Simulation summary

According to PBEsol+D3(BJ)+U, chalcopyrite CuAlS2 [I-42d] (+3% uniaxial strain along [001]) has an energy relative to the unstrained cell of 2.846 meV/atom and a uniaxial stress, positive in tension of 1.830 GPa.
According to DFT (PBEsol), GaSeS [Pmna] (remark: doubtful: it relaxed to a cell whose proportions differ from the given one's by over 8%) has a bulk modulus of 35 GPa.
At the PET-OMat-S (machine-learned potential) level, MgHg2MnTe4 [P-4m2] (remark: not the ground state) shows a lowest optical phonon at the zone centre (negative if imaginary) of 22.58 cm⁻¹.
At the PET-OMat-S (machine-learned potential) level, HgGa2S2Se2 [C2] shows a volume of 25 Å³ per atom.
At the DFT (PBEsol) level, Sc2CuAgSn2S6 [Cm] shows a volume of 20 Å³ per atom.
At the MACE-MPA-0 (machine-learned potential) level, ordered Hf0.5Zr0.5Co2 [F-43m] shows a volume of 14 Å³ per atom.
At the hybrid DFT (HSE06) level, Ga3As2Sb [P3m1] shows a calculated smallest direct gap of 0.301 eV.
According to GAM, ordered In0.5Ga0.5P0.75As0.25 [Fmm2] has a volume of 24 Å³ per atom.
According to hybrid DFT (HSE06), Ti5Cu [Cmmm] (constrained to the V5Cu lattice) has a lowest optical phonon at the zone centre (negative if imaginary) of -57.61 cm⁻¹.
At the DFT-LDA level, CGe2Si2 [R3m] (remark: doubtful: it includes the strain energy of another functional's geometry) shows a formation energy of 0.4 eV per atom.
According to rev-vdW-DF2, Au2ZnGeTe4 [I-42m] has a formation energy of -0.1 eV per atom.
At the DFT (PBEsol) level, KAgO2 [C2/c] (+1.5% equibiaxial strain in (001)) (remark: without LO-TO splitting) shows a highest zone-center phonon of 590 cm⁻¹.
At the DFT-LDA level, BiSb3Se6 [Pm] shows a formation energy of -0.3 eV per atom.
As measured, NaNO2 (Imm2) at ambient pressure has an optical gap of 3.14 eV (single crystal, 298 K, approximate, optical absorption edge). At the HSE06@PBE level, NaNO2 [Imm2] (at 10 GPa) shows a calculated smallest direct gap of 4.237 eV.
According to hybrid DFT (HSE06), ZrTa2Mo [P4/mmm] has a formation energy of 0.0 eV per atom.
At the r2SCAN+D3(BJ) level, Cs2NaAsBr6 [Fm-3m] (remark: doubtful: it includes the strain energy of another functional's geometry) shows a formation energy of -1.6 eV per atom.